Calculated properties

Compound; Case; Functional; Shortest Cr–O separation, defect charge -1 [angstrom]; Distance of the Cr atom from the lattice site, charge -1 [angstrom]
yttrium aluminum garnet (Y3Al5O12); Cr at the Al position (Cr(Al)), 16a site, CN = 6 (O), d_avg = 1.92 Å; hybrid DFT (HSE06); 2.03; 0.00